Computed values

Calculations on CaPdP2O7 in Imma with r²SCAN yield a m*h,a of 0.31 m_e.